DFT results

DFT (r2SCAN) run on C diffusion along the Σ7 (21-30)[0001] symmetric tilt grain boundary in hcp Ru (remark: this method missed its lab check) finished: solute segregation energy from the preferred site in bulk ruthenium (negative for binding) = -1.29 eV